First-principles data

[r2SCAN meta-GGA] Ga6InMg (Pmm2): unscreened plasma frequency = 7.02 eV, Fermi-surface rms average of vF = 10.3 ×10⁵ m/s, product of electrical resistivity ρ and carrier mean free path λ = 10.9 ×10⁻¹⁶ Ω m², ħω_p,min = 5.66 eV, ωp,max = 8.07 eV, resistivity scaling figure of merit ρλ for the best axis = 8.72 ×10⁻¹⁶ Ω m²
[r2SCAN meta-GGA] B6Mg2Ru (Pbam): unscreened plasma frequency = 2.50 eV, Fermi-surface rms average of vF = 3.06 ×10⁵ m/s, product of electrical resistivity ρ and carrier mean free path λ = 24.8 ×10⁻¹⁶ Ω m², ħω_p,min = 1.77 eV, ωp,max = 3.35 eV, resistivity scaling figure of merit ρλ for the best axis = 13.3 ×10⁻¹⁶ Ω m²
[r2SCAN meta-GGA] FeMn3Ti2 (R-3m): unscreened plasma frequency = 2.83 eV, Fermi-surface rms average of vF = 2.98 ×10⁵ m/s, product of electrical resistivity ρ and carrier mean free path λ = 21.4 ×10⁻¹⁶ Ω m², ħω_p,min = 2.78 eV, ωp,max = 2.91 eV, resistivity scaling figure of merit ρλ for the best axis = 20.2 ×10⁻¹⁶ Ω m²
[r2SCAN+rVV10] CaSb4Y3 (P2/c): unscreened plasma frequency = 2.73 eV, Fermi-surface rms average of vF = 5.16 ×10⁵ m/s, product of electrical resistivity ρ and carrier mean free path λ = 37.1 ×10⁻¹⁶ Ω m², ħω_p,min = 2.38 eV, ωp,max = 2.98 eV, resistivity scaling figure of merit ρλ for the best axis = 31.5 ×10⁻¹⁶ Ω m²
[r2SCAN meta-GGA] SrCa2Pd2Pt7 (R-3m): unscreened plasma frequency = 3.68 eV, Fermi-surface rms average of vF = 4.59 ×10⁵ m/s, product of electrical resistivity ρ and carrier mean free path λ = 18.2 ×10⁻¹⁶ Ω m², ħω_p,min = 1.86 eV, ωp,max = 4.31 eV, resistivity scaling figure of merit ρλ for the best axis = 13.6 ×10⁻¹⁶ Ω m²
[r2SCAN meta-GGA] LaPd2Y3 (Pmc21): unscreened plasma frequency = 2.13 eV, Fermi-surface rms average of vF = 2.20 ×10⁵ m/s, product of electrical resistivity ρ and carrier mean free path λ = 26.3 ×10⁻¹⁶ Ω m², ħω_p,min = 1.76 eV, ωp,max = 2.58 eV, resistivity scaling figure of merit ρλ for the best axis = 19.6 ×10⁻¹⁶ Ω m²
[r2SCAN meta-GGA] Hf6InSn (P4/mmm): unscreened plasma frequency = 3.37 eV, Fermi-surface rms average of vF = 3.74 ×10⁵ m/s, product of electrical resistivity ρ and carrier mean free path λ = 17.1 ×10⁻¹⁶ Ω m², ħω_p,min = 3.24 eV, ωp,max = 3.43 eV, resistivity scaling figure of merit ρλ for the best axis = 16.4 ×10⁻¹⁶ Ω m²
[r2SCAN+rVV10] Ba2BiPd2 (C2/c): unscreened plasma frequency = 1.97 eV, Fermi-surface rms average of vF = 2.64 ×10⁵ m/s, product of electrical resistivity ρ and carrier mean free path λ = 37.3 ×10⁻¹⁶ Ω m², ħω_p,min = 1.31 eV, ωp,max = 2.45 eV, resistivity scaling figure of merit ρλ for the best axis = 27.1 ×10⁻¹⁶ Ω m²
[r2SCAN meta-GGA] GePdRh (Pnma): unscreened plasma frequency = 3.71 eV, Fermi-surface rms average of vF = 4.06 ×10⁵ m/s, product of electrical resistivity ρ and carrier mean free path λ = 15.7 ×10⁻¹⁶ Ω m², ħω_p,min = 2.63 eV, ωp,max = 4.65 eV, resistivity scaling figure of merit ρλ for the best axis = 10.7 ×10⁻¹⁶ Ω m²
[r2SCAN meta-GGA] Mg4PdRhSi2 (P-6m2): unscreened plasma frequency = 4.97 eV, Fermi-surface rms average of vF = 9.69 ×10⁵ m/s, product of electrical resistivity ρ and carrier mean free path λ = 19.7 ×10⁻¹⁶ Ω m², ħω_p,min = 0.89 eV, ωp,max = 6.05 eV, resistivity scaling figure of merit ρλ for the best axis = 13.3 ×10⁻¹⁶ Ω m²
[r2SCAN meta-GGA] Zr3CoCu2 (Cmmm): unscreened plasma frequency = 4.19 eV, Fermi-surface rms average of vF = 4.60 ×10⁵ m/s, product of electrical resistivity ρ and carrier mean free path λ = 13.7 ×10⁻¹⁶ Ω m², ħω_p,min = 3.94 eV, ωp,max = 4.43 eV, resistivity scaling figure of merit ρλ for the best axis = 12.0 ×10⁻¹⁶ Ω m²
[r2SCAN meta-GGA] BaInSr (Pnma): unscreened plasma frequency = 1.61 eV, Fermi-surface rms average of vF = 1.78 ×10⁵ m/s, product of electrical resistivity ρ and carrier mean free path λ = 38.3 ×10⁻¹⁶ Ω m², ħω_p,min = 1.31 eV, ωp,max = 1.87 eV, resistivity scaling figure of merit ρλ for the best axis = 27.5 ×10⁻¹⁶ Ω m²
[r2SCAN meta-GGA] Hf3S4 (Cmmm): unscreened plasma frequency = 5.35 eV, Fermi-surface rms average of vF = 7.15 ×10⁵ m/s, product of electrical resistivity ρ and carrier mean free path λ = 13.4 ×10⁻¹⁶ Ω m², ħω_p,min = 4.91 eV, ωp,max = 6.12 eV, resistivity scaling figure of merit ρλ for the best axis = 10.8 ×10⁻¹⁶ Ω m²
[r2SCAN meta-GGA] Ag4Zn3Zr2 (Fmmm): unscreened plasma frequency = 3.39 eV, Fermi-surface rms average of vF = 4.17 ×10⁵ m/s, product of electrical resistivity ρ and carrier mean free path λ = 19.7 ×10⁻¹⁶ Ω m², ħω_p,min = 3.32 eV, ωp,max = 3.50 eV, resistivity scaling figure of merit ρλ for the best axis = 18.9 ×10⁻¹⁶ Ω m²
[r2SCAN meta-GGA] CuCoSe4 (P21/c): unscreened plasma frequency = 2.38 eV, Fermi-surface rms average of vF = 3.36 ×10⁵ m/s, product of electrical resistivity ρ and carrier mean free path λ = 32.4 ×10⁻¹⁶ Ω m², ħω_p,min = 2.32 eV, ωp,max = 2.49 eV, resistivity scaling figure of merit ρλ for the best axis = 31.7 ×10⁻¹⁶ Ω m²
[r2SCAN+U] Ba4GdMn3O12 (R-3m): unscreened plasma frequency = 0.73 eV, Fermi-surface rms average of vF = 0.77 ×10⁵ m/s, product of electrical resistivity ρ and carrier mean free path λ = 77.1 ×10⁻¹⁶ Ω m², ħω_p,min = 0.47 eV, ωp,max = 0.82 eV, resistivity scaling figure of merit ρλ for the best axis = 61.7 ×10⁻¹⁶ Ω m²
[r2SCAN meta-GGA] As4La2Pd3Ti (P-4m2): unscreened plasma frequency = 2.80 eV, Fermi-surface rms average of vF = 3.78 ×10⁵ m/s, product of electrical resistivity ρ and carrier mean free path λ = 29.8 ×10⁻¹⁶ Ω m², ħω_p,min = 0.96 eV, ωp,max = 3.36 eV, resistivity scaling figure of merit ρλ for the best axis = 21.5 ×10⁻¹⁶ Ω m²
[r2SCAN meta-GGA] GdSn2 (Cmcm): unscreened plasma frequency = 3.93 eV, Fermi-surface rms average of vF = 6.43 ×10⁵ m/s, product of electrical resistivity ρ and carrier mean free path λ = 22.0 ×10⁻¹⁶ Ω m², ħω_p,min = 3.55 eV, ωp,max = 4.51 eV, resistivity scaling figure of merit ρλ for the best axis = 17.5 ×10⁻¹⁶ Ω m²
[r2SCAN meta-GGA] RhTi7 (Immm): unscreened plasma frequency = 2.77 eV, Fermi-surface rms average of vF = 2.16 ×10⁵ m/s, product of electrical resistivity ρ and carrier mean free path λ = 15.2 ×10⁻¹⁶ Ω m², ħω_p,min = 2.04 eV, ωp,max = 3.53 eV, resistivity scaling figure of merit ρλ for the best axis = 9.87 ×10⁻¹⁶ Ω m²
[r2SCAN meta-GGA] PtRh2Ta (P4/mmm): unscreened plasma frequency = 4.66 eV, Fermi-surface rms average of vF = 4.23 ×10⁵ m/s, product of electrical resistivity ρ and carrier mean free path λ = 10.9 ×10⁻¹⁶ Ω m², ħω_p,min = 4.50 eV, ωp,max = 4.75 eV, resistivity scaling figure of merit ρλ for the best axis = 10.5 ×10⁻¹⁶ Ω m²
[r2SCAN meta-GGA] EuZn13 (Fm-3c): unscreened plasma frequency = 3.60 eV, Fermi-surface rms average of vF = 6.67 ×10⁵ m/s, product of electrical resistivity ρ and carrier mean free path λ = 28.0 ×10⁻¹⁶ Ω m², degree of spin polarization of the current = 3 %
[r2SCAN meta-GGA] RhIr2Zn (C2/m): unscreened plasma frequency = 5.52 eV, Fermi-surface rms average of vF = 4.20 ×10⁵ m/s, product of electrical resistivity ρ and carrier mean free path λ = 8.04 ×10⁻¹⁶ Ω m², ħω_p,min = 3.50 eV, ωp,max = 6.95 eV, resistivity scaling figure of merit ρλ for the best axis = 5.25 ×10⁻¹⁶ Ω m²
[r2SCAN meta-GGA] Cu2Sn2Th (P4/nmm): unscreened plasma frequency = 3.05 eV, Fermi-surface rms average of vF = 5.87 ×10⁵ m/s, product of electrical resistivity ρ and carrier mean free path λ = 34.4 ×10⁻¹⁶ Ω m², ħω_p,min = 1.66 eV, ωp,max = 3.54 eV, resistivity scaling figure of merit ρλ for the best axis = 26.6 ×10⁻¹⁶ Ω m²
[r2SCAN meta-GGA] Zr2PdAu3Al2 (P3m1): unscreened plasma frequency = 3.16 eV, Fermi-surface rms average of vF = 3.79 ×10⁵ m/s, product of electrical resistivity ρ and carrier mean free path λ = 20.4 ×10⁻¹⁶ Ω m², ħω_p,min = 2.02 eV, ωp,max = 3.59 eV, resistivity scaling figure of merit ρλ for the best axis = 16.7 ×10⁻¹⁶ Ω m²